| crystal | space group | system | functional | remark | result |
|---|---|---|---|---|---|
| tetragonal TmMn12(101) | I-4m2, No. 119 | outermost layer a half-occupied layer of Mn, subsurface TmMn2 | DFT (r2SCAN) | - | work function 3.85 eV |
| tetragonal YbPd2Ge2(101) | I4/mmm, No. 139 | outermost layer a half-occupied layer of Yb, subsurface Pd | DFT (r2SCAN) | - | tensile surface stress averaged over directions 0.6 N/m |
| monoclinic CaBiCuS3(100) | P21/m, No. 11 | outermost layer Cu, subsurface S | DFT (r2SCAN) | - | empty surface states below conduction bottom 0.16 eV; tensile surface stress averaged over directions 1.0 N/m |
| tetragonal Cu2InAlSe4 | I-4, No. 82 | copper-site nickel, 2a (0, 0, 0) | r2SCAN with HSE06 band edges | - | zero phonon line (hole capture at charge 0) 0.79 eV; relaxation energy (hole capture at charge 0) 0.10 eV; emission peak if radiative (hole capture at charge 0) 0.69 eV; emission width at 300 K (hole capture at charge 0) 0.17 eV |
| antiperovskite Sc3AlC(111) | Pm-3m, No. 221 | outermost layer Sc3Al, subsurface C | DFT (r2SCAN) | - | work function 3.82 eV |
| ZB GaAs | - | gallium-site zinc next to gallium-site zinc | hybrid DFT (HSE06) | - | binding energy (positive if they attract) (Zn_Ga(-1) + Zn_Ga(-1) + h⁺ → Zn_Ga–Zn_Ga(-1)) -0.05 eV; binding energy (positive if they attract) (Zn_Ga(-1) + Zn_Ga(-1) → Zn_Ga–Zn_Ga(-2)) -0.30 eV |
| monoclinic Cu2CdSnTe3S | Cm, No. 8 | sulfur-site fluorine, growth conditions most conducive to defect formation | r2SCAN+rVV10 with HSE06 band edges | - | formation energy with Fermi level at valence band top (charge +1) 1.18 eV; formation energy with Fermi level at valence band top (charge 0) 1.82 eV; formation energy with Fermi level at valence band top (charge -1) 2.07 eV |
| Sr5V3O12F | P63/m | O on F's site | hybrid DFT (HSE06) | further charges may be stable | transition level above valence band (0/-1) 2.98 eV; transition level below conduction band (0/-1) 2.69 eV |
| Sb3SI4Cl3 | P3m1 | - | r2SCAN+rVV10 | - | energy above hull 68 meV/atom; cohesive energy 2.50 eV/atom; density 4.30 g/cm³; formation energy with spin-orbit coupling -0.555 eV/atom |
| orthorhombic Pb6O4(BO3)(NO3) | Pmmn, No. 59 | (001)-oriented surface, outermost layer 2 O, subsurface N | r2SCAN+rVV10 | - | outer atoms move out from slab middle (O) -0.30 Å |
| wurtzite GaN | - | gallium-site iron next to interstitial nitrogen | hybrid DFT (HSE06) | - | net spin moment (charge +2) 4 μB; net spin moment (charge +1) 3 μB; net spin moment (charge 0) 4 μB; net spin moment (charge -1) 3 μB |
| triclinic Bi4Nb2O11(101) | P-1, No. 2 | outermost layer 2 O (out of BiO2), subsurface Bi (out of BiO2) and Bi | DFT (r2SCAN) | - | theoretical gap at face 2.68 eV |
| tetragonal LaAu2Si2(001) | I4/mmm, No. 139 | outermost layer a half-occupied layer of La, subsurface Si | DFT (r2SCAN) | - | surface energy 1.47 J/m2 |
| tetragonal MgCdTe2 | I-42d, No. 122 | magnesium-on-cadmium antisite, growth conditions most conducive to defect formation | r2SCAN+rVV10 with HSE06 band edges | - | formation energy with Fermi level in mid gap -0.01 eV |
| monoclinic BS2 | P21/c, No. 14 | sulfur-site chlorine, 4e Wyckoff site, (x, y, z) = (0.24, 0.03, 0.27) | r2SCAN+rVV10 with HSE06 band edges | - | zero phonon line (hole capture at charge -1) 1.66 eV; relaxation energy (hole capture at charge -1) 0.14 eV; mean phonon energy (hole capture at charge -1) 77 meV; classical barrier to nonradiative capture (hole capture at charge -1) 3.99 eV; emission peak if radiative (hole capture at charge -1) 1.51 eV; emission width at 300 K (hole capture at charge -1) 0.26 eV |
| monoclinic Ga2O3 | - | gallium-site calcium next to gallium-site hafnium | DFT (r2SCAN) | - | transition level above valence band (+1/0) -0.09 eV |
| orthorhombic WO(PO4) | Pna21, No. 33 | (100)-oriented surface, outermost layer O, subsurface P, from the bulk band edges | hybrid DFT (HSE06) | - | ionization energy 7.96 eV |
| wurtzite AlAs | P63mc | Ge on As's site | r2SCAN with HSE06 band edges | - | unpaired electrons (charge 0) 1; unpaired electrons (charge -1) 0.00 |
| marcasite-type NiSe2(010) | - | outermost layer Se, subsurface Ni, from the bulk band edges | DFT (r2SCAN) | - | ionization energy 5.06 eV |
| orthorhombic La2MgZnTe5 | Cmc21, No. 36 | zinc-on-magnesium antisite, growth conditions most conducive to defect formation | r2SCAN+rVV10 with HSE06 band edges | - | formation energy with Fermi level at valence band top (charge 0) 0.65 eV; formation energy with Fermi level at valence band top (charge -1) 2.41 eV; formation energy with Fermi level at valence band top (charge -2) 4.29 eV |
| rhombohedral Bi2Se2S | R-3m, No. 166 | - | r2SCAN+rVV10 | - | layer electron affinity 5.00 eV; layer thickness between outermost nuclei 6.82 Å; layer strain when freed -0.3 %; layer spacing in the crystal 9.66 Å; shortest contact between layers 3.71 Å |
| monoclinic ScGa3N4 | Cm, No. 8 | scandium-site zirconium | r2SCAN with HSE06 band edges | - | transition level above valence band (+1/0) 3.36 eV; transition level below conduction band (+1/0) 0.02 eV |
| chalcopyrite CuInTe2 | - | copper-site magnesium, growth conditions most conducive to defect formation | r2SCAN+rVV10 with HSE06 band edges | further charges may be stable | formation energy with Fermi level in mid gap 0.46 eV |
| ZnInF3 | Cmcm | (021) surface, ending in F over InF, from the bulk band edges | r2SCAN+rVV10 | - | electron affinity 4.45 eV |